{"compound": "SrPbAlNbO6", "space_group": "F-43m, No. 216", "method": "LDA", "formation energy per atom [eV atom⁻¹]": -2.96}
{"compound": "Hf3TiRh2", "space_group": "P4mm", "method": "HSE", "electronic DOS in a window of about ±0.2 eV centered on the Fermi energy [states/eV per atom]": 0.405}
{"compound": "Ti3Mn", "space_group": "Immm, No. 71", "method": "HSEsol", "atomic volume [Å³/atom]": 14.7}
{"compound": "BaSrSnO4", "space_group": "Cmcm, No. 63", "method": "GGA-PBEsol", "atomic volume [Å³/atom]": 15.5}
{"compound": "Ba4Te3O", "space_group": "Pm-3m", "method": "rMS-RPBEl", "atomic volume [Å³/atom]": 41.0}
{"compound": "LaAgIn5", "space_group": "P4/mmm, No. 123", "method": "HSEsol", "atomic volume [Å³/atom]": 24.9}
{"compound": "NaBeP", "space_group": "P-6m2, No. 187", "method": "PET-OMAD-S (machine-learned potential)", "softest optical mode frequency at q = 0 (negative if unstable) [cm⁻¹]": 152.9, "κ_l,avg (300 K) [W m-1 K-1]": 15.15, "300 K lattice thermal conductivity (LTC) transverse to the c axis [W m-1 K-1]": 20.01, "κ_L along the c axis at room temperature [W m-1 K-1]": 5.438, "average lattice thermal conductivity of the isotopically pure crystal at room temperature [W m-1 K-1]": 15.15}
{"compound": "KSr2O6I", "space_group": "R-3, No. 148", "system": "-1.5% (11-20) biaxial strain", "method": "SevenNet-l3i5 (machine-learned potential)", "atomic volume [Å³/atom]": 15.9}
{"compound": "B19 TiAu", "method": "AM05", "magnetic moment [Bohr magnetons per atom]": 0.21}
{"compound": "Y2S2BrI", "space_group": "Pmm2, No. 25", "method": "r2SCAN+D3(BJ)", "remark": "doubtful", "hole conductivity effective mass (directional harmonic mean) [m₀]": 0.622}
{"compound": "V3C2N", "space_group": "Immm, No. 71", "method": "HISS", "remark": "without LO-TO splitting", "highest-frequency Γ mode without LO–TO splitting [cm⁻¹]": 728}
{"compound": "NbSi2", "space_group": "Cmcm, No. 63", "method": "HSE", "softest optical mode frequency at q = 0 (negative if unstable) [cm⁻¹]": 112.5}